Simulation summary

amorphous SiO2 with 4.1 Si-CH3 per nm², surface C atom (bonded to 2 H, and to 2 O of the adsorbate; 0.7 Å below the adsorbate-free surface's top heavy atom) beside reacted O3 (split into CH3O (with CH3 from the slab, with no bond to the surface) and O2 (on C and Si)), coverage 0.69 per nm² by r²SCAN+rVV10 (remark: one small patch, and a learned potential made the glass; other products may be lower) -> shortest bond length C-H 1.09 Å, longest bond length C-H 1.10 Å, shortest bond length C-O (to the adsorbate) 1.37 Å, longest bond length C-O (to the adsorbate) 1.44 Å